DFT results

1. bare tungsten(110), (cyclopentadienyl)tris(dimethylamido)hafnium adsorbed on a full inhibitor layer of diethyl sulfide (bound by Et2S → C2H5S* + C2H5*; 2.7 per nm²), less one molecule per cell,, 1.48 nm² of surface per supercell: transition-state theory on rev-vdW-DF2//r2SCAN+rVV10 (remark: not checked against measurements; the inhibitors move aside, over an unknown barrier; with estimated vibrations) log10(k_des/s⁻¹) for molecular desorption at 150 °C 12.0
2. Os (P63/mmc), free-standing 4.97 nm thick (0001) film, 23 atomic layers: DFT-r2SCAN density of states at the Fermi level 0.666 states/(eV atom)
3. hafnium diboride (P6/mmm), Cu_{Hf}, rich conditions defined by equilibrium with the elemental solids or by vacancy formation energies falling to zero, other intermetallic or compound phases disregarded: optB86b-vdW on r2SCAN geometries (remark: not checked against measurements; may not be converged with the cell's size) defect formation energy of dissolved Cu, Hf-rich chemical potentials, bulk Cu reference 4.78 eV, defect formation energy of dissolved Cu, B-rich chemical potentials, bulk Cu reference 1.66 eV
4. a-Si3N4 with 4.3 NH2/nm² and 4.3 NH/nm², BCl3 adsorbed, 1.16 nm² of surface per supercell: transition-state theory on optB88-vdW//r2SCAN+rVV10 (remark: not checked against measurements; includes a surface proton's move; one patch of a glass that a learned potential made; the slab has a lower form) activation energy of non-dissociative desorption at 250 °C (Arrhenius) 1.69 eV, log10(k_des/s⁻¹) for molecular desorption at 150 °C -2.7, log10(k_des/s⁻¹) for molecular desorption at 250 °C 1.1, log10(k_des/s⁻¹) for molecular desorption at 350 °C 3.7, log10(k_des/s⁻¹) for molecular desorption at 450 °C 5.6
5. cobalt metal (P63/mmc), randomly distributed substitutional P on Co sites, defect-to-lattice-site ratio 6.2:100, initial spin moments aligned parallel: DFT-PBEsol rms displacement u_rms of atoms from their lattice sites 0.07 Å, largest principal strain against the perfect crystal at equal volume (in any cell, uncertain by up to 2 points) 0.5 %
6. ZrN (Fm-3m), dissolved Sn, rich limits set by the pure elements or spontaneous vacancies, ignoring other compounds: RPBE on r2SCAN geometries (remark: not checked against measurements) equilibrium activation energy for diffusion by the interstitial mechanism, relative to its most stable site (Zr-rich limit) 9.00 eV, equilibrium activation energy for diffusion by the interstitial mechanism, relative to its most stable site (N-rich limit) 10.97 eV
7. Co(cyclo[C(CHCH3)CHCHCHCH])(EtCp) adsorbed on Si-terminated CoSi2(111) precovered with 16.1 Si per nm², slab area 1.49 × 10⁻¹⁴ cm² per cell: rev-vdW-DF2 (remark: this method missed its lab check on clean surfaces) formation energy, ΔE_form, using solid Co, CH4 gas and H2 gas as references 12.92 eV, change in adsorption energy relative to the clean surface (positive = weaker binding) -0.13 eV
8. Pt5Al3 (Pbam), r2SCAN-relaxed structure, c < a < b: r2SCAN + Boltzmann transport with a constant mean free path (remark: this method missed its lab check) apparent Hall density at T = 295 K based on the magnitude of the average RH 1.11 ×10²² cm⁻³, 295 K Hall mobility per nm of MFP 2.84 cm²/(V s)
9. polar orthorhombic (Pca21) HfO2 with Ca on 3.12% of the cation sites and compensating vacancies on 1.56% of the O sites, (001) film at -3% biaxial strain, one quasi-random Hf31CaO63 cell, uniform polarization reversal with oxygen crossing the cation planes, through Pbcm: HSE06 on r2SCAN+rVV10 geometries calculated Eg (at the transition state) 4.80 eV
10. AbC AcB-stacked antiparallel bilayer ZrSe2, planes listed from the bottom, A/B/C for anions, doped via symmetric top and back gates, Fermi-Dirac smearing of 300 K, atomic coordinates frozen: DFT (LDA) (remark: not checked against measurements; rough if the carriers fill a light pocket) EF relative to the VBM (ps = 3×10¹³ cm⁻²) -153 meV, EF relative to the VBM (ps = 1×10¹³ cm⁻²) -62 meV, EF relative to the VBM (ps = 0.3×10¹³ cm⁻²) 4 meV, Fermi energy measured from the conduction band edge at a sheet electron density of 0.3×10¹³ cm⁻² -49 meV, Fermi energy measured from the conduction band edge at a sheet electron density of 1×10¹³ cm⁻² -17 meV, Fermi energy measured from the conduction band edge at a sheet electron density of 3×10¹³ cm⁻² 18 meV
11. PhEt adsorbed on Mo(321), PhEt: ethylbenzene: rev-vdW-DF2 vibrational zero-point energy change accompanying adsorption -0.12 eV, Bader net charge Q_ads -1.09 e, ΔΦ_ads at an area of 1.11 nm² per adsorbate -0.78 eV, highest-frequency harmonic mode of the adsorbate 3057 cm⁻¹
12. gas-phase reaction Zr(NHiPr)(NMe2)3 → ZrH(NMe2)3 + HN=CMe2: ωB97M-V//PBE0-D3(BJ) (remark: not checked against measurements; the saddle lies below the separated products) ΔH^‡(298 K), single step 137.5 kJ mol⁻¹, Gibbs free energy of activation at 298 K and 1 bar (one step) 142 kJ mol⁻¹, Gibbs free energy of activation at 500 K and 1 bar (one step) 144 kJ mol⁻¹, Gibbs free energy of activation at 700 K and 1 bar (one step) 146 kJ mol⁻¹
13. gaseous Mn(CO)⁻, anion of: carbonylmanganese: ωB97M-V//ωB97X-D3(BJ) (remark: spin-contaminated) spin multiplicity of the ground state 5
14. low quartz (silicon(IV) oxide), Mg_{Si}–C_{O} center, charge -1, spin 1/2, about C1 symmetry, nucleus: O with 2 Si at 1.61 to 1.63 Å, 2.88 Å from the atom with the most spin: DFT-HSE06 oxygen-17 hyperfine interaction tensor eigenvalue closest to zero -1.93 MHz, intermediate-magnitude principal value of the ¹⁷O hyperfine tensor -2.16 MHz, largest-magnitude principal value of the ¹⁷O hyperfine tensor -7.99 MHz, A_iso^core(¹⁷O) 1.23 MHz
15. hexagonal La2O3 (P-3m1), Pb on La's site: DD-RSH-CAM nearest-neighbour Pb–O distance, charge state +1 2.17 Å, displacement of Pb from the lattice site in charge state +1 0.24 Å, nearest-neighbour Pb–O distance, charge state -1 2.36 Å, displacement of Pb from the lattice site in charge state -1 0.08 Å
16. Mo–H bond scission of MoH* to Mo* + H* over the Si termination of Mo5Si3(110): optB88-vdW//rev-vdW-DF2 (remark: the same calculation in rev-vdW-DF2 missed its lab check; the saddle has no imaginary mode on a rigid slab; DFT didn't follow the whole path; the top lies below the separated reactants or products) activation energy from the adsorbed reactant 0.02 eV
17. am-InGaZnO4, In atom (neighbours O at 2.13, 2.24, 2.27, 2.28 and 2.43 Å; nearest metal Ga at 2.98 Å; 2.12 Å from the defect) with the most spin in its sphere at an O vacancy (charge +1; the missing O was bonded to 1 In, 1 Ga and 1 Zn; nearest metals Ga at 1.8 Å, In at 2.1 Å, Zn at 2.7 Å, Zn at 3.0 Å and Ga at 3.4 Å): HSE06 on r2SCAN geometries (remark: a learned potential made the glass; this form is never the stable one in HSE06) Ns↑ − Ns↓ in the atom's PAW sphere 0.099 electrons, p-projected spin density integrated over the atomic PAW sphere 0.060 electrons, on-site d spin population (PAW sphere) 0.011 electrons
18. free-standing ZrO2 slab (parent phase: polar orthorhombic Pca21, orientation: (001), cation layers: 6), bulk P ∥ c, 2 HF/face taken up in a 27 Å² cell, P+ and P− faces as cut: r2SCAN+rVV10 (remark: not checked against measurements; the film left that phase as it relaxed, and what it became depends on the search; rough, as the bare film leaves this phase) adsorption energy per HF relative to the bare film (negative if favorable) -2.413 eV
19. wurtzite Ga0.75Sc0.25N with Al on 16.7% of the cation sites, stress-free, one quasi-random Ga28Sc12Al8N48 cell, single domain: DFT-PBEsol (remark: not checked against measurements) stiffness coefficient C11 292 GPa, stiffness coefficient C12 138 GPa, stiffness coefficient C13 118 GPa, stiffness coefficient C33 250 GPa, stiffness coefficient C44 79 GPa
20. gas-phase reaction CuCp(PEt3) → CuCp + PEt3: ωB97M(2)//PBE0-D3(BJ) (remark: this method missed its lab check) DH_298 (bond dissociation enthalpy) 254.0 kJ mol⁻¹
21. amorphous indium gallium zinc oxide with an atomic ratio of In:Ga:Zn = 2:1:1, In atom (bonded to 4 O; 3.33 Å from the defect) at an O vacancy (charge +2; the missing O was bonded to 3 In and 1 Zn; nearest metals In at 2.2 Å, In at 2.6 Å, Zn at 2.7 Å, In at 2.7 Å and In at 3.3 Å): HSE06 on r2SCAN geometries (remark: such values missed their lab check, which had only other elements; a learned potential made the glass; includes a lasting rearrangement of the glass) quadrupole coupling constant C_Q of ¹¹⁵In -262 MHz
22. a shorted capacitor of wurtzite Al0.67Sc0.33N (0001) between Al(111) electrodes, 8 cation planes thick, ordered alloy with zigzag chains of the rarer cation, fcc Al strained to fit the film, abrupt single-domain model, with 1/3 H added for each outermost cation at its top interface, polarized toward the top interface: RPBE on r2SCAN+rVV10 geometries (remark: not checked against measurements; an electrode reconstructed; an electrode reconstructed in the reference capacitor) top-interface CBO shift from the stoichiometric-interface value -0.21 eV
23. gas-phase formation of Rh(CH3O)Cl2 and HCl from RhCl3 and CH3OH by protonolysis: collision-limit rate theory on r2SCAN-D4//ωB97X-D3(BJ) (remark: the same calculation in ωB97M-V missed its lab check on rates; no saddle was found, and the real rate may be far lower; a ground state's spin is unsure) log10 of an upper limit on the rate constant (cm³ molecule⁻¹ s⁻¹) at 100 °C in the high-pressure limit -10.2, log10 of an upper limit on the rate constant (cm³ molecule⁻¹ s⁻¹) at 200 °C in the high-pressure limit -10.2, log10 of an upper limit on the rate constant (cm³ molecule⁻¹ s⁻¹) at 300 °C in the high-pressure limit -10.1, log10 of an upper limit on the rate constant (cm³ molecule⁻¹ s⁻¹) at 400 °C in the high-pressure limit -10.1
24. single N atom on a pristine freestanding hexagonal SiO2 bilayer: transition-state theory on RPBE-D3(0) on r2SCAN+rVV10 geometries (remark: not checked against measurements; the atom probably desorbs more easily than it passes; rough, by a factor of ten or more; no tunnelling) log_10[k(25 °C)/s⁻¹] for crossing the sheet-penetration barrier from the site where it lands 3.5, log_10[k(400 °C)/s⁻¹] for crossing the sheet-penetration barrier from the site where it lands 7.6